Crystal  Space group  System  Method  Remark  Result
Mg₂Cd₆TeSSe₆  P1, no. 1  -  AM05  doubtful: it includes the strain energy of another functional's geometry  energy of mixing from MgCd3SSe3 and MgCd3TeSe3 in the Cm structure 0.164 meV/atom
Ga₂TeSe  C2/m, no. 12  atomically thin sheet, 2 monolayers  MS0  -  electron affinity 3.93 eV
Sc2IrCu  P4/mmm  neutral Ir vacancy, 32-atom cell  optB88-vdW  -  density of states within about 0.4 eV of the Fermi level 0.690 states/eV per atom
CoPt  -  thin film exposing the (101̄0) face, thickness ~9 Å, Pd replacing the outermost Pt atoms  PBEsol  -  mean distance to the nearest neighbour 2.467 Å; height between the outermost atoms 7.354 Å; distance from a replaced site to the nearest atom of the rest of the film 2.565 Å
Ca₂LaAg₂Ge₂  -  thin film exposing the (112̄0) face, ~11 Å thick, indexed on the ordered crystal's axes, outermost Ag replaced by Cu  vdW-DF-cx  -  density of states within about 0.2 eV of the Fermi level 0.469 states/eV per atom
(010) HgSbTeI surface  Cm, no. 8  d_slab = 8.5 Å  HSE06  -  ionization potential 5.48 eV
In₅GeSeS₃  Cm, no. 8  -  r2SCAN  -  density 5.946 g/cm³; mean distance to the nearest neighbour 2.750 Å; lattice constant a 12.72 Å; lattice constant b 5.652 Å; lattice constant c 9.012 Å; β of the conventional cell 134.9 °
(101̄0) Mg₄Pd₂Ag₃ surface  P3̄m1, no. 164  d_slab = 11.7 Å  r2SCAN+D3(BJ)-ATM  -  work function 3.90 eV
La₃CdAlS₇  P6₃, no. 173  Sᵢ×, 24 atoms per supercell  HSE06  -  largest shift of a host atom 0.578 Å
Ti4IrCo  P4/mmm  W substituting for Ti (next to 4 Co, 1 Ir and 9 Ti), 1 in 16  r2SCAN  -  lattice constant a 3.031 Å; lattice constant c 9.690 Å; mean distance from the doped site to its 14 nearest neighbours 2.847 Å; change in volume per atom -0.076 %
K2Mg2Si2O7  P-31m  (10-10) surface, 13.2 Å film  r2SCAN  -  electron affinity 0.43 eV
Li₆CuB₄O₁₀  P1, no. 1  V(O)× (site 4 of 10), 42 atoms per supercell  PBEsol+U  -  net spin moment of the cell 0.000 μB; largest spin moment on one atom 0.000 μB